## the gas-phase reaction InCl3(PH3) → InCl3 + PH3
PBE0-D3(BJ) results
In-P bond distance to the departing ligand in the reactant complex: 2.703 Å
total Mayer-Wiberg bond order to the leaving ligand: 0.49
relaxed stretching force constant of the bond being broken: 57 N/m
q_Bader(leaving ligand) in the reactant: 0.20 e
electronic dissociation energy to frozen fragments: 99 kJ mol⁻¹